Computed values

r2SCAN+rVV10 predicts that the (11-20) face of trigonal F6FeLiRa in P312 (8.0 Å thick) has a net spin moment of 0.56 μ_B/atom.
r2SCAN meta-GGA gives trigonal Br6LaPu in P-3 a largest local magnetic moment (spin contribution) of 5.027 μB.
HSE06 hybrid DFT predicts that the (001) face of tetragonal Cu4Y in I4/mmm (8.9 Å thick) has a calculated band gap of 0.00 eV.
PET-OMat-S (machine-learned potential) gives a freestanding sheet of rhombohedral Hf3Te8Ti in R-3m (1-layer slab) (remark: doubtful: it includes the strain energy of another functional's geometry) a formation energy of -0.79 eV/atom.